Compound	Symmetry	Case	Theory	Remark	Result
cubic In$_{2}$O$_{3}$	-	O-site H, +1 charge state, 1 × 10²⁰ defects per cm³, excluding phonon scattering by free carriers	PBEsol (partly with r2SCAN force constants) + T-matrix and Boltzmann transport	the same calculation in r2SCAN missed its lab check on dopants that give free carriers; the defect's scattering is probably a little low; rough, as an atom is too loosely held to be harmonic	avg. phonon-defect scattering rate (ΔIFC only, f = 0.5 THz) 0.11 ns⁻¹; avg. phonon-defect scattering rate (ΔIFC only, f = 1 THz) 2.5 ns⁻¹; avg. phonon-defect scattering rate (ΔIFC only, f = 1.5 THz) 36 ns⁻¹; avg. phonon-defect scattering rate (ΔIFC only, f = 2 THz) 73 ns⁻¹; avg. phonon-defect scattering rate (ΔIFC only, f = 3 THz) 47 ns⁻¹; avg. phonon-defect scattering rate (ΔIFC only, f = 4 THz) 55 ns⁻¹
C	Fd-3m	Ni on C's site, charge -1, 3 unpaired electrons, no free-carrier scattering, 1e20 defects/cm³	HSE06 (partly with r2SCAN force constants) + T-matrix and Boltzmann transport	the same calculation in r2SCAN missed its lab check on dopants that give free carriers; leaves out scattering by the defect's spin or reorientation; from a small supercell, whose images affect the defect strongly	avg. phonon-defect scattering rate (ΔIFC only, f = 4 THz) 0.15 ns⁻¹; avg. phonon-defect scattering rate (ΔIFC only, f = 6 THz) 0.80 ns⁻¹; avg. phonon-defect scattering rate (ΔIFC only, f = 8 THz) 2.9 ns⁻¹; avg. phonon-defect scattering rate (ΔIFC only, f = 12 THz) 33 ns⁻¹; avg. phonon-defect scattering rate (ΔIFC only, f = 16 THz) 180 ns⁻¹; avg. phonon-defect scattering rate (ΔIFC only, f = 24 THz) 95 ns⁻¹
AlN	-	P interstitial defect, -1 charge state, 1 × 10²⁰ defects per cm³, excluding phonon scattering by free carriers	HSE06 (partly with r2SCAN force constants) + T-matrix and Boltzmann transport	the same calculation in r2SCAN missed its lab check on dopants that give free carriers; the defect's scattering is probably a little low	avg. phonon-defect scattering rate (ΔIFC only, f = 2 THz) 5.8 ns⁻¹; avg. phonon-defect scattering rate (ΔIFC only, f = 3 THz) 83 ns⁻¹; avg. phonon-defect scattering rate (ΔIFC only, f = 4 THz) 250 ns⁻¹; avg. phonon-defect scattering rate (ΔIFC only, f = 6 THz) 180 ns⁻¹; avg. phonon-defect scattering rate (ΔIFC only, f = 8 THz) 180 ns⁻¹; avg. phonon-defect scattering rate (ΔIFC only, f = 12 THz) 160 ns⁻¹
GaAs	-	As-site O, 1×10²⁰ cm⁻³ defects in the -1 charge state, O displaced from the lattice site on relaxation, without phonon–carrier scattering	PBEsol (partly with r2SCAN force constants) + T-matrix and Boltzmann transport	the same calculation in r2SCAN missed its lab check on dopants that give free carriers; the defect's scattering is probably a little low; from a small supercell, whose images affect the defect strongly; rough, as an atom is too loosely held to be harmonic	avg. phonon-defect scattering rate (ΔIFC only, f = 0.5 THz) 68 ns⁻¹; avg. phonon-defect scattering rate (ΔIFC only, f = 1 THz) 22 ns⁻¹; avg. phonon-defect scattering rate (ΔIFC only, f = 1.5 THz) 36 ns⁻¹; avg. phonon-defect scattering rate (ΔIFC only, f = 2 THz) 68 ns⁻¹; avg. phonon-defect scattering rate (ΔIFC only, f = 3 THz) 85 ns⁻¹; avg. phonon-defect scattering rate (ΔIFC only, f = 4 THz) 120 ns⁻¹
cubic BAs	-	As-site F, 1×10²⁰ defects per cm³ in the -1 charge state, 1 unpaired spin each, F displaced from the lattice site, without phonon-carrier scattering	HSE06 (partly with r2SCAN force constants) + T-matrix and Boltzmann transport	the same calculation in r2SCAN missed its lab check on dopants that give free carriers; leaves out scattering by the defect's spin or reorientation	avg. phonon-defect scattering rate (ΔIFC only, f = 1.5 THz) 1.2 ns⁻¹; avg. phonon-defect scattering rate (ΔIFC only, f = 2 THz) 16 ns⁻¹; avg. phonon-defect scattering rate (ΔIFC only, f = 3 THz) 35 ns⁻¹; avg. phonon-defect scattering rate (ΔIFC only, f = 4 THz) 110 ns⁻¹; avg. phonon-defect scattering rate (ΔIFC only, f = 6 THz) 82 ns⁻¹; avg. phonon-defect scattering rate (ΔIFC only, f = 8 THz) 83 ns⁻¹
4H-SiC	-	C-site S, 4H, hexagonal carbon site, neutral charge state, defect density 1e20 cm⁻³	r2SCAN + T-matrix and Boltzmann transport	this method missed its lab check	avg. phonon-defect scattering rate (ΔIFC only, f = 2 THz) 0.11 ns⁻¹; avg. phonon-defect scattering rate (ΔIFC only, f = 3 THz) 0.61 ns⁻¹; avg. phonon-defect scattering rate (ΔIFC only, f = 4 THz) 2.2 ns⁻¹; avg. phonon-defect scattering rate (ΔIFC only, f = 6 THz) 20 ns⁻¹; avg. phonon-defect scattering rate (ΔIFC only, f = 8 THz) 99 ns⁻¹; avg. phonon-defect scattering rate (ΔIFC only, f = 12 THz) 93 ns⁻¹
GaN	-	Ga-site Sr, -1 charge state, 1 × 10²⁰ defects per cm³, excluding phonon scattering by free carriers	r2SCAN + T-matrix and Boltzmann transport	this method missed its lab check on dopants that give free carriers; the defect's scattering is probably a little low	avg. phonon-defect scattering rate (ΔIFC only, f = 1 THz) 0.30 ns⁻¹; avg. phonon-defect scattering rate (ΔIFC only, f = 1.5 THz) 1.8 ns⁻¹; avg. phonon-defect scattering rate (ΔIFC only, f = 2 THz) 8.8 ns⁻¹; avg. phonon-defect scattering rate (ΔIFC only, f = 3 THz) 220 ns⁻¹; avg. phonon-defect scattering rate (ΔIFC only, f = 4 THz) 76 ns⁻¹; avg. phonon-defect scattering rate (ΔIFC only, f = 6 THz) 39 ns⁻¹
InP	-	In-site Ca, -1 charge state, 1 × 10²⁰ defects per cm³, excluding phonon scattering by free carriers	HSE06 (partly with r2SCAN force constants) + T-matrix and Boltzmann transport	the same calculation in r2SCAN missed its lab check on dopants that give free carriers; the defect's scattering is probably a little low	avg. phonon-defect scattering rate (ΔIFC only, f = 0.5 THz) 0.12 ns⁻¹; avg. phonon-defect scattering rate (ΔIFC only, f = 1 THz) 3.7 ns⁻¹; avg. phonon-defect scattering rate (ΔIFC only, f = 1.5 THz) 120 ns⁻¹; avg. phonon-defect scattering rate (ΔIFC only, f = 2 THz) 61 ns⁻¹; avg. phonon-defect scattering rate (ΔIFC only, f = 3 THz) 35 ns⁻¹
Si	-	Mo interstitial defect, neutral point defects, number density 1·10²⁰ cm⁻³	PBEsol (partly with r2SCAN force constants) + T-matrix and Boltzmann transport	the same calculation in r2SCAN missed its lab check; from a small supercell, whose images affect the defect strongly	avg. phonon-defect scattering rate (ΔIFC only, f = 1 THz) 0.029 ns⁻¹; avg. phonon-defect scattering rate (ΔIFC only, f = 1.5 THz) 0.20 ns⁻¹; avg. phonon-defect scattering rate (ΔIFC only, f = 2 THz) 1.0 ns⁻¹; avg. phonon-defect scattering rate (ΔIFC only, f = 3 THz) 86 ns⁻¹; avg. phonon-defect scattering rate (ΔIFC only, f = 4 THz) 130 ns⁻¹; avg. phonon-defect scattering rate (ΔIFC only, f = 6 THz) 160 ns⁻¹